RPBE on rescaled rev-vdW-DF2 geometries gives Ti substituting for one Ni atom at a depth of 0.7 Å in Si-terminated NiSi2(111) (remark: the same calculation in rev-vdW-DF2 missed its lab check on pure metals) an energy to replace one nickel atom with titanium, using solid titanium and ferromagnetic solid nickel as reservoirs of 1.09 eV.
HSE06 hybrid DFT gives the F interstitial neighboring As replacing Si (F_i–As_Si) in alpha-quartz SiO2 (space group P3_221) (charge +1, spin 1/2, about C1 symmetry, nucleus: O with 2 Si at 1.59 to 1.61 Å, 4.11 Å from the atom with the most spin) an isotropic ¹⁷O HFCC of -6.94 MHz, a uniaxial hyperfine constant b of the oxygen-17 nucleus (A∥ = a + 2b) of -2.21 MHz, a ¹⁷O nuclear quadrupole coupling e²Qq/h of -5.15 MHz, a η_EFG of 0.26, a ∫(ρ↑ − ρ↓) dV over the atom's Voronoi cell of 0.011 electrons and a net s-electron spin within the atom's projector augmented-wave sphere of 0.001 electrons.
r²SCAN+rVV10 gives a gain peak (mostly the O-H stretch of hydrogen-bonded OH bonded to two Hf; the higher in wavenumber of 2 such) in the infrared difference spectrum (after less before, reacting groups only, field normal to the surface, 20 cm-1 line width) of the step O-H* + HfI4 → O-HfI3* + HI on hydroxylated m-HfO2(-111) with 2.3 terminal and 2.3 bridging OH groups per nm² (1.3 nm² supercell) (remark: such values missed their lab check in r2SCAN+rVV10; the product may have lower forms) a harmonic vibrational wavenumber ν̃ of 3545 cm-1.
RPBE on rescaled rev-vdW-DF2 geometries predicts that S in place of one Co atom 1.9 Å below the ferromagnetic Co(0001) surface (remark: the same calculation in rev-vdW-DF2 missed its lab check on pure metals) has a ΔE_subst with H2S(g) → S + H2(g) as the S source and ferromagnetic Co(s) as the Co sink of 1.39 eV and a segregation energy E_seg with respect to the same type of site at a depth of 4.0 Å (negative if this site is favoured) of 0.23 eV.
LAK on r²SCAN geometries predicts that the O atom (of those within 4 Å) whose 1s level changes most at an O vacancy (charge +2) in a-InGaZnO (In:Ga:Zn = 10:1:1) (remark: such values missed their lab check; a learned potential made the glass; some sites aren't minima in HSE06; some sites include a lasting rearrangement of the glass) has an average magnitude of C_Q = e²qQ/h for ¹⁷O across 16 sites of 2.98 MHz, a min abs(C_Q) of ¹⁷O over 16 sites of 1.36 MHz, a highest absolute value of C_Q(¹⁷O) across 16 sites of 5.32 MHz, a 1σ width of the distribution of oxygen-17 quadrupolar coupling (C_Q) magnitudes over 16 sites of 1.03 MHz, an unsigned ¹⁷O QCC (C_Q), avg. of the 3 O(3 In, 1 Zn) sites of 2.67 MHz and a size of the quadrupole coupling C_Q of ¹⁷O (mean over the 6 sites where it's bonded to 4 In) of 2.45 MHz.
HSE06 on r²SCAN geometries gives a Ga atom (bonded to 5 O at 1.87 to 2.06 Å) in amorphous InGaZnO4 of low density (5.53 g/cm³) (defect-free, quenched sample 1) (remark: such values missed their lab check; a learned potential made the glass; the sign means little, as η is near 1) a C_Q(⁷¹Ga) of 17.2 MHz.
r2SCAN meta-GGA gives CoSi (cobalt silicide) (space group P2_13) a mean net Bader charge per Co atom of -0.54 e and a mean net Bader charge per Si atom of 0.54 e.
r2SCAN meta-GGA gives tetragonal ZrO2 (P42/nmc) whose O sites are 1.56% vacant, uncompensated (Zr32O63 supercell in its lowest-energy orientation, clamped to the -2% biaxially strained (111) plane of the polar phase) (remark: not checked against measurements) a calculated bandgap energy (counting any defect levels) of 1.55 eV.
r²SCAN-D4//ωB97X-D3(BJ) predicts that gaseous GaCl2(NMe3) (name: dichloro(trimethylamine)gallium) (remark: not checked against measurements) has a vertical ionization potential of 7.63 eV, an IE_ad of 6.41 eV, an E(neutral) − E(anion) with both at the neutral equilibrium geometry of 1.13 eV, an adiabatic EA of 2.10 eV and a first VDE of the corresponding monoanion of 3.00 eV.
r²SCAN+rVV10 predicts that the reaction Si-H + HBr → Si-Br + H2 of one molecule with one Si-H bond in a-SiN:H ([H] = 20 at.%, cell composition Si44N62H26) (one representative scissile bond of 1.47 Å, first coordination shells: 1 H and 3 N around the attacked Si, 1 Si around the leaving H) (remark: the glass is a bond-switching model) has a calculated electronic gap of the cell at k = 0 before the gas molecule enters of 4.20 eV, a calculated supercell band gap at Γ with the unreacted molecule nearby of 3.80 eV and a calculated zone-centre energy gap of the cell at the product geometry of 4.13 eV.
PBE0-D3(BJ)//ωB97X-D3(BJ) predicts that dissociative electron attachment to gas-phase GeBr3I yielding GeBr2I⁻ + Br (remark: not checked against measurements) has a 0 K thermochemical limit for the reaction of -0.74 eV.
PBE0-D3(BJ)//ωB97X-D3(BJ) gives the gas-phase DEA pathway of MgF(NH2) with MgF⁻ as the ionic fragment and NH2 as the neutral fragment (remark: not checked against measurements) a 0 K thermochemical limit for the reaction of 2.01 eV.
HSE06 hybrid DFT predicts that D022 Al3Hf (space group I4/mmm) (D0_22 structure) (remark: not checked against measurements) has a G/A (ballistic) across (001) of 0.464 ×10¹⁵ S/m², a G/A (ballistic) across (100) of 0.517 ×10¹⁵ S/m², a G/A (ballistic) across (110) of 0.464 ×10¹⁵ S/m², a G/A (ballistic) across (101) of 0.511 ×10¹⁵ S/m², a G/A (ballistic) across (111) of 0.470 ×10¹⁵ S/m² and an orientation-averaged ballistic conductance per unit area of 0.489 ×10¹⁵ S/m².
transition-state theory on r²SCAN+rVV10 (no better than guessing on published processes) gives the initial uptake of tricarbonyl(2,3-dimethylbutadiene)ruthenium after the inhibitor trimethoxy(propyl)silane (100 Pa; a full layer wherever it stays) on pristine Ru(0001) against a methylated amorphous SiO2 model of SiOCH bearing 2.8 Si-CH3 and 1.4 OH groups per nm² (at 10 Pa precursor) (remark: this method missed its lab check on sticking probabilities; first steps on ideal surfaces, not a film's selectivity; one patch of a glass that a learned potential made; the slab may have a lower form; this approach missed its lab check on selectivity; uptake on Ru(0001) may be too high; uptake on SiOCH may be too low) an orders of magnitude by which uptake on Ru(0001) is faster than on SiOCH at 150 °C of -4.7.
r²SCAN+rVV10 gives wurtzite AlN with 33.3% Sc on the cation sublattice (film orientation (0001), -2% biaxial strain, Al32Sc16N48 simulation cell, one quasi-random structure) an average Bader charge per Al atom of 2.50 e, an average Bader charge per Sc atom of 1.87 e and an average Bader charge per N atom of -2.29 e.
RPBE//rev-vdW-DF2 predicts that Ru(acac)3* + O* → Ru(CH3C(O)CHC(CH2)O)(acac)2* + OH* on Ru(0001) (acac: acetylacetonate) (remark: an adsorbed state has a lower form, perhaps behind a barrier; the barrier may be too low, as DFT didn't follow the whole path) has a ΔE‡ from the separately adsorbed reactants of 1.12 eV.
r²SCAN molecular dynamics gives a lattice Al atom given an initial recoil energy in Al2O3 (aluminum oxide) (corundum-type, 6-fold O coordination, 190-atom cell, T = 0 K, single 81 eV recoil event along [1 -0.12 -0.88 -0.05], 38° from the vector to a bonded neighbor, aimed to pass 0.8 Å from the Al atom 2.7 Å ahead) a kinetic energy of the primary knock-on atom at 3.28 fs of 71.93 eV, a kinetic energy of the primary knock-on atom at 4.72 fs of 62.65 eV, a kinetic energy of the primary knock-on atom at 7.32 fs of 47.45 eV, a kinetic energy of the primary knock-on atom at 10.95 fs of 25.44 eV, a kinetic energy of the primary knock-on atom at 16.36 fs of 1.88 eV and a kinetic energy of the primary knock-on atom at 24.12 fs of 0.68 eV.
LAK with a full core hole on r²SCAN geometries predicts that an O atom (neighbours Zn at 1.91 Å (which has 5 O), In at 2.16 Å (6 O), In at 2.21 Å (6 O), In at 2.26 Å (6 O)) in amorphous In-Zn oxide (In:Zn = 1:1) (defect-free, quenched sample 4, 1 eV broadening, energy scale calibrated to ZnO's measured peak) (remark: such values missed their lab check; a learned potential made the glass) has an oxygen K-edge XAS onset (0.25 Mb cross-section threshold) of 531.61 eV, a center of gravity of the O K-edge absorption from 528 to 548 eV of 538.39 eV, a 1st peak energy in O K-XANES (of 2 peaks) of 533.7 eV and an O K-edge XAS peak position (peak 2 of 2) of 539.1 eV.
detailed balance with unit sticking on r²SCAN+rVV10//rev-vdW-DF2 predicts that surface-bound AlCl on aluminum-terminated RuAl(100) (remark: the same calculation in rev-vdW-DF2 missed its lab check on binding energies) has a log₁₀ of the desorption rate coefficient in s⁻¹ at 200 °C of -0.4, a log₁₀ of the desorption rate coefficient in s⁻¹ at 300 °C of 2.4 and a log₁₀ of the desorption rate coefficient in s⁻¹ at 400 °C of 4.3.
HISS gives N-decorated O vacancy near the interface of amorphous Al2O3 on amorphous InGaZnO4 (1.2 Å into the a-Al2O3 from interface 1) (remark: one site in one model; includes a wider rearrangement of the stack; the same calculation in HSE06 missed its lab check) an ε(+2/0) − E_VBM, a-InGaZnO4 of 2.30 eV.
rev-vdW-DF2//r²SCAN+rVV10 predicts that the etch step *MoI2 + *I → MoI3(g) (the Mo is an adatom, and takes I from the terrace) on Mo(110) with 0.9×10¹⁴ I/cm² on its terrace (surface unit cell of 1.12 nm²) (remark: not checked against measurements; the open-shell product is less sure) has an overall activation barrier including product desorption (maximum energy increase from any state to a subsequent one) of 7.49 eV.
PBEsol on r²SCAN+rVV10 geometries gives a free-standing (010) film of 8 cation layers cut from polar orthorhombic (Pca21) ZrO2 (polar axis c, with 2 H2O taken up on each face per 27 Å² cell) (remark: not checked against measurements) a relative energy (references: bulk monoclinic P21/c and free H2O, 0 K) of 16.0 meV per cation and an E_rel of the parent crystal (reference: bulk monoclinic P21/c) of 52.3 meV per cation.
r²SCAN-D4//ωB97X-D3(BJ) gives the vapor-phase elimination of atomic Cl from PbCl4 to give PbCl3 (remark: not checked against measurements) a BDE at 0 K of 2.43 eV.
r²SCAN+rVV10//rev-vdW-DF2 predicts that the reaction MoO2Br2* + SiCl3* → MoO2Br* + SiBrCl3* on Si-terminated hexagonal MoSi2(10-11) (remark: the same calculation in rev-vdW-DF2 missed its lab check; the surface itself rearranges; a lower path, on which other bonds change too, may exist; further bonds break past the saddle) has a ΔE‡ from the separately adsorbed reactants of 1.06 eV.
LAK on r²SCAN geometries gives an In atom (bonded to 5 O; 2.88 Å from the defect) at interstitial H (charge +1; as a hydroxyl; nearest metals In at 2.6 Å, In at 2.6 Å, In at 2.9 Å, In at 3.2 Å and Ga at 3.4 Å) in amorphous In-Ga oxide (In:Ga = 2:1) (remark: such values missed their lab check, which had only other elements; a learned potential made the glass) a ¹¹⁵In quadrupole coupling C_Q (eQV_zz/h) of -408 MHz.
B3LYP-D4/C-PCM with no outer waters predicts that [Cu(C2H3N3)2(H2O)3]²⁺ dissolved in water (square pyramidal, doublet, ligand bound by 2 ring N, protonated at ring N ×2; ligand, in any protonation state: 1,2,4-triazole) has a shortest bond length from Cu to the ligand's ring N of 1.975 Å, a longest bond length from Cu to the ligand's ring N of 1.983 Å, a shortest Cu–Ow bond distance of 2.052 Å and a length of the longest copper–water bond of 2.261 Å.
RPBE ΔSCF on r²SCAN+rVV10 geometries predicts that a surface Cu atom (bonded to 9 Cu, and to N of the adsorbate; 0.2 Å above the adsorbate-free surface's top heavy atom) beside intact adsorbed MeNH2 on clean Cu(111) (areal coverage of 1.14 per square nanometer) (remark: its lab check passed, but had no case like this) has a Cu 2p3/2 core-level binding energy (CLBE, Fermi-level reference, aligned to one measured peak) of 932.52 eV and a binding energy offset of the copper 2p3/2 photoemission peak from the substrate's own peak of -0.29 eV.
r²SCAN+rVV10 predicts that polar orthorhombic (Pca21) ZrO2 with Ti on 6.25% of the cation sites ((111) film at -2% biaxial strain, one quasi-random Zr30Ti2O64 cell) has a mean Z* of Ti of 5.25 e, a mean Z* of Zr of 5.40 e and a mean Z* of O of -2.69 e.
r²SCAN with HSE06 band edges gives Si on O's site in rhombohedral YOF (space group R-3m) (remark: the host's gap may be too narrow) an E(1+/2+) - E_VBM of 4.25 eV and an E_CBM - E(1+/2+) of 2.39 eV.
r²SCAN+rVV10 predicts that Cd replacing W (CdW) in 2H-WSe2 (space group P6_3/mmc) (remark: this charge state isn't settled) has a QTAIM charge of the Cd atom with the defect in the -2 charge state of 0.80 e.
ωB97X-D3(BJ) gives the homogeneous gas-phase ligand metathesis Al(CH3)2Cl + SiH3N(CH3)2 → Al(N(CH3)2)(CH3)2 + SiH3Cl a first reactant's reacting Al–Cl bond length of 2.11 Å, an Al–Cl Mayer bond order in the first reactant (reacting bond) of 1.14, an Al Hirshfeld charge (first reactant) of 0.58 e, a length of the silicon–nitrogen bond that reacts in the second reactant of 1.72 Å, a MBO of the reacting Si–N bond in reactant 2 of 1.11 and a q_Hirshfeld(Si) in reactant 2 of 0.34 e.
RPBE gives a near-interface Si dangling bond with Si-Ge, Si-O and Si-Si back bonds in the stack of SiO2 on Si0.5Ge0.5(001) biaxially strained to match Si (0.7 Å into the Si0.5Ge0.5 from interface 2, total charge 0, reaction: Si• + H2O → Si-OH + H) (remark: one path at one site in one model; the released atom ends up bonded, not free; not checked against measurements) an energy of the initial state with respect to the neutral dangling bond plus free H2O of 1.47 eV and a saddle-point energy relative to the neutral dangling bond and H2O at infinite separation of 1.62 eV.